First-principles data

compound  symmetry  case  theory  remark  E_form [eV]
CoCu2Al3  P4/mmm  neutral Cu vacancy, 24-atom cell, from the pure elements  LDA  doubtful: it includes the strain energy of another functional's geometry  0.5
InGaAsP  Pmm2  neutral P monovacancy (next to 4 Ga), 24-atom supercell, referenced to the pure elements  revPBE  doubtful: it includes the strain energy of another functional's geometry  2.2